Cu₂S₃Si in Cmc2₁, (110) face, 5.4 Å film by r²SCAN+D4 -> electron affinity 4.55 eV
ordered GaSe₀.₇₅S₀.₂₅ in C2/m, 2D form, 3 layers by HISS+SOC (remark: doubtful) -> electron affinity 3.57 eV
hexagonal H₃LaO₃, (0001) face, 5.7 Å film by HISS -> electron affinity 0.92 eV
scandium(III) selenide, yttrium atom occupying a scandium lattice site (Y_Sc) in a sheet, 1 in 14 by TASK -> electron affinity 4.44 eV
ordered Cs₀.₇₅Na₀.₂₅Te in Immm, (010) face, 12.9 Å film by HSE06 -> electron affinity 2.72 eV
Cs2CaCdI6, (10-10) film, about 7 Å thick, with Br for the outermost I by rev-vdW-DF2 -> electron affinity 2.73 eV
PtS₂Se₂Sn in C2/m, 2D form, 1 layer by HSE06+D3 (remark: doubtful) -> electron affinity 4.45 eV
ordered CuIn₀.₅Ga₀.₅SeTe in C2, (100) face, 8.8 Å film by r2SCAN -> electron affinity 3.85 eV
RbHgSbSe3 in P21/c, (001) surface, 4.2 Å film by HISS -> electron affinity 3.31 eV
InSbTe₂ in R3m, (112̄0) face, 10.7 Å film by r2SCAN -> electron affinity 3.87 eV
anticotunnite lithium sulfide, (010) face, 9.4 Å film by rSCAN -> electron affinity 1.73 eV
ordered Pb₂CdS₁.₅Se₁.₅ in C2/m, (010) face, 12.4 Å film by MS1 -> electron affinity 3.36 eV